Calculated properties

crystal; system; functional; remark; ¹³⁹La isotropic hyperfine coupling constant [MHz]; anisotropic ¹³⁹La hyperfine coupling constant b (A∥ = a + 2b) [MHz]
A-lanthanum(III) oxide; F_O center, charge 0, spin 1/2, on the O site with 6 La at a mean 2.73 Å, about C3v symmetry, nucleus: La with 7 O at 2.31 to 2.76 Å, 3.97 Å from the atom with the most spin, mean of 3 alike; DD-PBE0 on HSE06 geometries; "hardly checked against measurements for such a metal; this charge is never the stable one; the defect's images may have set the spin's place; the orbital term is left out, and may be large; the isotropic part lacks core polarization"; 14.5; 0.29